DFT results

lead dibromide (PbBr2) (P-3m1), two-dimensional (2D) nanosheet, N = 2 layers; r²SCAN; E_vac − E_CBM 4.15 eV
Sb4SeS3I4 (Pm); HSE06@PBE; calculated band gap 2.07 eV